Computed values

r2SCAN+rVV10 run on In17RuSe27 in P1 finished: calculated band gap = 0.49 eV
HSE06 run on Tl3InS2 in P3m1 finished: calculated band gap = 0.00 eV